Computed values

- Sr$_5$MgIn$_4$, (110) thin film, about 9 Å thick, with mercury in place of the outermost indium: hybrid DFT (HSE06) theoretical band gap E$_g$ 0.00 eV
- Sc$_3$RuAg$_2$, (110) thin film, slab thickness of about 9 Å, indexed in the ordered cell, Ag atoms nearest the surface replaced with Cu: DFT (PBEsol) theoretical band gap E$_g$ 0.00 eV
- In$_2$TeSe(11$\bar{2}$0) surface (#166), slab thickness = 6.4 Å: hybrid DFT (HSE06) theoretical band gap E$_g$ 0.00 eV
- Zr$_4$Zn$_2$S(1 0 0) surface (#12), slab thickness = 8.9 Å: HSEsol theoretical band gap E$_g$ 0.00 eV
- PuB$_{12}$ (#225): hybrid DFT (HSE06) theoretical band gap E$_g$ 0.00 eV
- Sr$_3$Al$_2$Sn$_4$(0 1 0) surface (#12), slab thickness = 4.5 Å: DFT (PBEsol) theoretical band gap E$_g$ 0.00 eV
- BaScP(1 0 1) surface (#129), slab thickness = 7.8 Å: DFT (r2SCAN) theoretical band gap E$_g$ 0.00 eV
- HfTiZrS3Se3 (R3): HSE12 theoretical band gap E$_g$ 1.21 eV
- Pd2NiSb6 (P-31m), (10-10) surface, 11.4 Å film: DFT (r2SCAN) theoretical band gap E$_g$ 0.00 eV
- LaBrI$_2$(0 1 0) surface (#11), slab thickness = 11.4 Å: DFT (PBEsol) theoretical band gap E$_g$ 2.30 eV
- HfWO$_5$ (#6): PBE0 theoretical band gap E$_g$ 3.49 eV
- Co$_2$Ag(10$\bar{1}$1) surface (#164), slab thickness = 4.5 Å: DFT (r2SCAN) theoretical band gap E$_g$ 0.00 eV